## ordered W$_{0.5}$Mo$_{0.5}$Se$_{1.5}$Te$_{0.5}$ (Pmm2, no. 25), neutral W on the Mo site (site 1 of 2), 24-atom cell
hybrid DFT (HSE06) results
theoretical widest gap near the Fermi level: 1.055 eV
theoretical gap between filled and empty levels: 1.055 eV

## ordered In$_{0.75}$Ga$_{0.25}$Te$_{0.75}$S$_{0.25}$ (Cm, no. 8), neutral S monovacancy, 32-atom cell
HISS results
theoretical widest gap near the Fermi level: 0.334 eV
theoretical gap between filled and empty levels: 0.334 eV

## CdBr$_{2}$, Zn-for-Cd substitution in a sheet, 1 in 12
HSE12s results
theoretical widest gap near the Fermi level: 4.697 eV
theoretical gap between filled and empty levels: 4.697 eV

## Zr$_{2}$TiGeO$_{8}$ (I$\bar{4}$, no. 82)
hybrid DFT (HSE06) results
theoretical widest gap near the Fermi level: 4.997 eV
theoretical gap between filled and empty levels: 4.997 eV

## RbLaSiC$_{4}$N$_{8}$ (I$\bar{4}$, no. 82), neutral C monovacancy, 30-atom cell
hybrid DFT (HSE06) results
theoretical widest gap near the Fermi level: 2.572 eV
theoretical gap between filled and empty levels: 2.572 eV
net spin moment of the cell: 2 μB
largest spin moment on one atom: 0.673 μB

## YAlO3 (Pnma)
TASK results
theoretical widest gap near the Fermi level: 7.223 eV
theoretical gap between filled and empty levels: 7.223 eV

## Zr2Br5Cl (Amm2)
HSE06+D3(BJ) results
theoretical widest gap near the Fermi level: 1.450 eV
theoretical gap between filled and empty levels: 0.960 eV

## Pb$_{3}$Cd$_{3}$S$_{4}$Se$_{2}$ (Cm, no. 8), Al-for-Cd substitution (next to 4 S), 1 in 9
DFT (r2SCAN) results
theoretical widest gap near the Fermi level: 1.173 eV
theoretical gap between filled and empty levels: 0.000 eV

## AgNCO (P21/m), neutral O vacancy, 32-atom cell
r2SCAN+D4 results
theoretical widest gap near the Fermi level: 2.584 eV
theoretical gap between filled and empty levels: 2.584 eV

## Li$_{4}$UO$_{5}$ (I4/m, no. 87), H-for-O substitution (next to 5 Li and 1 U), 1 in 20
r2SCANh results
theoretical widest gap near the Fermi level: 1.862 eV
theoretical gap between filled and empty levels: 0.819 eV
net spin moment of the cell: 1 μB
largest spin moment on one atom: 1.097 μB

## β-SeO$_{2}$ (Pmc2$_{1}$, no. 26), Nb-for-Se substitution (site 1 of 2), 1 in 8
hybrid DFT (HSE06) results
theoretical widest gap near the Fermi level: 2.777 eV
theoretical gap between filled and empty levels: 2.082 eV
net spin moment of the cell: 1 μB
largest spin moment on one atom: 0.449 μB

## Bi2O2Te (I4/mmm), In substituting for Bi, 10% In
r2SCAN+D3(BJ) results
theoretical widest gap near the Fermi level: 0.346 eV
theoretical gap between filled and empty levels: 0.346 eV

## ZnPS$_{3}$, two-dimensional crystal
HISS results
theoretical widest gap near the Fermi level: 4.789 eV
theoretical gap between filled and empty levels: 4.789 eV

## Fr$_{2}$AgSbCl$_{6}$ (Fm$\bar{3}$m, no. 225), neutral Cl interstitial, 30-atom cell
hybrid DFT (HSE06) results
theoretical widest gap near the Fermi level: 1.072 eV
theoretical gap between filled and empty levels: 1.072 eV
net spin moment of the cell: 1 μB
largest spin moment on one atom: 0.576 μB

## ordered In$_{0.375}$Al$_{0.625}$N (Cm, no. 8), neutral N monovacancy (site 1 of 8), 48-atom cell
optPBE-vdW results
theoretical widest gap near the Fermi level: 2.059 eV
theoretical gap between filled and empty levels: 0.000 eV

## CaTlSbCl$_{6}$ (P312, no. 149), neutral Sb interstitial, 27-atom cell
DD-RSH-CAM results
theoretical widest gap near the Fermi level: 2.909 eV
theoretical gap between filled and empty levels: 2.909 eV
net spin moment of the cell: 1 μB
largest spin moment on one atom: 0.594 μB

## Fr$_{2}$YInI$_{6}$ (Fm$\bar{3}$m, no. 225)
hybrid DFT (HSE06) results
theoretical widest gap near the Fermi level: 3.320 eV
theoretical gap between filled and empty levels: 3.320 eV

## AlB4N5 (I-4), neutral O interstitial, 30-atom cell
evGW0@r2SCAN results
theoretical widest gap near the Fermi level: 5.676 eV
theoretical gap between filled and empty levels: 5.676 eV

## chalcopyrite ZnGeP$_{2}$, Ag-for-Ge substitution, 1 in 8
hybrid DFT (HSE06) results
remark: doubtful: the moment doesn't fit the electron count, so bands are partly filled on this k-mesh
theoretical widest gap near the Fermi level: 1.149 eV
theoretical gap between filled and empty levels: 0.000 eV
net spin moment of the cell: 0.750 μB
largest spin moment on one atom: 0.083 μB
lab value: undoped ZnGeP2 (I-42d): band gap 2.2 eV

## AgC$_{4}$N$_{3}$ (Ima2, no. 46), Cl-for-Ag substitution, 1 in 4
DD-r2SCANH results
theoretical widest gap near the Fermi level: 4.923 eV
theoretical gap between filled and empty levels: 4.923 eV

## ScGaAlN$_{3}$ (Cmc2$_{1}$, no. 36), neutral H in an interstitial position, 24-atom cell
DFT (PBEsol) results
theoretical widest gap near the Fermi level: 2.429 eV
theoretical gap between filled and empty levels: 0.000 eV

## YInAlN3 (P21)
r2SCAN-L results
theoretical widest gap near the Fermi level: 2.225 eV
theoretical gap between filled and empty levels: 2.225 eV

## Sc2In3AlN6 (P31m), P substituting for N (next to 3 In and 1 Sc), 1 in 18
hybrid DFT (HSE06) results
theoretical widest gap near the Fermi level: 2.099 eV
theoretical gap between filled and empty levels: 2.099 eV

## Pd$_{2}$GeO$_{6}$, two-dimensional crystal
HISS results
theoretical widest gap near the Fermi level: 4.209 eV
theoretical gap between filled and empty levels: 4.209 eV

## trirutile Li$_{2}$TiF$_{6}$
GW (G0W0 from r2SCAN) results
theoretical widest gap near the Fermi level: 9.163 eV
theoretical gap between filled and empty levels: 9.163 eV

## MgPSe$_{3}$, Si-for-P substitution in a sheet, 12.5% Si
hybrid DFT (HSE06) results
theoretical widest gap near the Fermi level: 2.804 eV
largest spin moment on one atom: 0.130 μB

## ordered Mg$_{0.25}$Cd$_{0.75}$S$_{0.75}$Se$_{0.25}$ (P3m1, no. 156)
SCAN0 results
theoretical widest gap near the Fermi level: 2.896 eV
theoretical gap between filled and empty levels: 2.896 eV

## cubic ZnS, Rh-for-Zn substitution, 3.7% Rh
hybrid DFT (HSE06) results
theoretical widest gap near the Fermi level: 2.048 eV
theoretical gap between filled and empty levels: 2.048 eV
net spin moment of the cell: 3 μB
largest spin moment on one atom: 1.863 μB
lab value: undoped ZnS (zincblende, F-43m): band gap 3.7 eV (300 K)

## RbMg$_{4}$Sb$_{3}$ (R$\bar{3}$m, no. 166), Bi-for-Mg substitution (4-fold site), 1 in 16
MS0 results
theoretical widest gap near the Fermi level: 0.520 eV
theoretical gap between filled and empty levels: 0.000 eV

## KFeSSe (P2, no. 3)
DFT-LDA results
theoretical widest gap near the Fermi level: 0.407 eV
theoretical gap between filled and empty levels: 0.407 eV

## ordered Cd$_{0.625}$Hg$_{0.375}$Se$_{0.75}$Te$_{0.25}$ (P1, no. 1), neutral Hg monovacancy (next to 4 Se), 32-atom cell
DFT (r2SCAN) results
theoretical widest gap near the Fermi level: 0.648 eV
theoretical gap between filled and empty levels: 0.000 eV

## Li$_{5}$AuO$_{4}$ (C2/m, no. 12), P-for-O substitution, 1 in 16
GW (G0W0 from r2SCAN) results
theoretical widest gap near the Fermi level: 2.101 eV
theoretical gap between filled and empty levels: 2.101 eV